At the r2SCAN level, an interstitial S atom in hexagonal Pd₂Si (palladium silicide) (space group P6̄2m) shows a relaxation volume Ω_rel of an interstitial sulfur atom of 20.0 Å3 and a difference in total cell magnetic moment (with minus without one interstitial S atom) of 0.00 μB.
According to r2SCAN, interstitial S in Ni2Si3 (space group P63/mmc) (remark: with one Si atom pushed out of its site) has a relaxation volume Ω_rel of an interstitial sulfur atom of 17.4 Å3.
At the r2SCAN level, interstitial S in Nb4O5 (space group P42/nmc) shows a relaxation volume Ω_rel of an interstitial sulfur atom of 19.0 Å3 and a difference in total cell magnetic moment (with minus without one interstitial S atom) of 0.46 μB.
According to r2SCAN, an interstitial S atom in trigonal Sc₂Zr₃N₄ (space group P3̄m1) (remark: with one N atom pushed out of its site) has a relaxation volume Ω_rel of an interstitial sulfur atom of 10.2 Å3.